Ru (space group P63/mmc), Cl-Cl pair (Cl off-centre on a vacant Ru site), 96-site supercell, 3.22 Å apart, on lattice sites 3.79 Å apart, sharing no host neighbours, each Cl beside 3 Ru / r2SCAN / relaxation volume difference ΔΩ_rel (pair minus sum of isolated defects): 0.2 Å^3 / maximum host-atom displacement: 0.13 Å / net Bader charge of chlorine: -0.48 e / minimum Cl-Ru distance: 2.29 Å / displacement of Cl from the ideal lattice site: 0.59 Å
Mo (space group Im-3m), F-N pair (F off-centre on a vacant Mo site and interstitial N), 108-site supercell, 2.30 Å apart, sharing no host neighbours, F beside 3 Mo, N beside 5 Mo / r2SCAN / relaxation volume difference ΔΩ_rel (pair minus sum of isolated defects): -2.9 Å^3 / maximum host-atom displacement: 0.29 Å / net Bader charge of fluorine: -0.77 e / minimum F-Mo distance: 2.08 Å / displacement of F from the ideal lattice site: 1.26 Å / net Bader charge of nitrogen: -1.36 e